Q: What does LDA give for Sc6VTe2 [No. 189]?
A: The density of states within about 0.4 eV of the Fermi energy is 0.829 states/eV per atom.

Q: What does LDA give for Ti2AlN [P63/mmc]?
A: The density of states within about 0.4 eV of the Fermi energy is 0.428 states/eV per atom.

Q: What does PBE+D3(BJ) give for substitutional As on the S site (next to 3 W) in TaWS2Se2 [No. 156] (25% As doping, -2.4% biaxial strain in the (0001) plane) (remark: doubtful)?
A: The density of states within about 0.4 eV of the Fermi energy is 0.551 states/eV per atom.

Q: What does revPBE give for NiAl3 (nickel trialuminide) [No. 187]?
A: The density of states within about 0.4 eV of the Fermi energy is 0.434 states/eV per atom.

Q: What does LDA give for Fe substituting for Nb in BaSrNb2O6 [I4/mmm] (1 in 6) (remark: doubtful)?
A: The density of states within about 0.4 eV of the Fermi energy is 0.233 states/eV per atom, the spin polarisation of the electronic states near the Fermi level is -16.25 %, the net magnetic moment of the simulation cell (spin only) is 3.996 Bohr magnetons and the maximum site-projected spin moment is 3.348 Bohr magnetons.

Q: What does PBEsol give for a neutral vacancy on the Ti sublattice (site 2 of 2) in Ti4Si3Ge [No. 10] (supercell size: 32 atoms)?
A: The density of states within about 0.4 eV of the Fermi energy is 0.633 states/eV per atom.

Q: What does r²SCAN give for HfRhGe [No. 189]?
A: The density of states within about 0.4 eV of the Fermi energy is 0.541 states/eV per atom.

Q: What does WC give for FeCoSi4 [No. 12]?
A: The density of states within about 0.4 eV of the Fermi energy is 0.574 states/eV per atom.

Task: estimate the WC result for Sr2TiNbO6 [P4/mmm].
Answer: density of states within about 0.4 eV of the Fermi energy 0.197 states/eV per atom

Task: estimate the r²SCAN result for a neutral Cu vacancy in Ti2W2Cu [Cm] (25-atom cell).
Answer: density of states within about 0.4 eV of the Fermi energy 0.906 states/eV per atom

Task: estimate the LDA result for neutral interstitial Al in PdNiAl3 [No. 156] (supercell size: 30 atoms).
Answer: density of states within about 0.4 eV of the Fermi energy 0.229 states/eV per atom

Q: What does LDA give for MnS2 (manganese disulphide) [No. 205]?
A: The density of states within about 0.4 eV of the Fermi energy is 0.722 states/eV per atom, the spin polarisation of the electronic states near the Fermi level is -95.25 % and the maximum site-projected spin moment is 1.281 Bohr magnetons.
Measurements on MnS2 (pyrite, Pa-3) find an ordered moment of 5 μB (for Mn).

Q: What does PBEsol give for a neutral Zn-on-Ge antisite defect in Ru2ZnGe [No. 123] (supercell size: 32 atoms)?
A: The density of states within about 0.4 eV of the Fermi energy is 0.938 states/eV per atom.

Q: What does PBEsol give for substitutional P on the C site (site 4 of 4) in ZrTa6C7 [No. 12] (1/21 substitution)?
A: The density of states within about 0.4 eV of the Fermi energy is 0.307 states/eV per atom.

Q: What does PBE give for GaAl7 [Cmmm]?
A: The density of states within about 0.4 eV of the Fermi energy is 0.387 states/eV per atom.

Task: estimate the TPSS result for neutral interstitial Pt in CaF2-type PtGa2 (supercell size: 24 atoms).
Answer: density of states within about 0.4 eV of the Fermi energy 0.388 states/eV per atom